Within MACE-MPA-0 (machine-learned potential), a neutral Zr vacancy (next to 4 C and 2 O) in Zr₂CO (P4/mmm, tetragonal) (vs. pure elements, 32 atoms/cell) is found to have a defect formation energy of 3.7 eV.